Computed values

According to r²SCAN, Nb4Mo (I4/m) has a closest Nb–Mo contact distance of 2.79 Å.